Task: estimate the DFT (r2SCAN) result for Ca3O6Ru (space group R-3).
Answer: G 45 GPa and elastic modulus (E) 118 GPa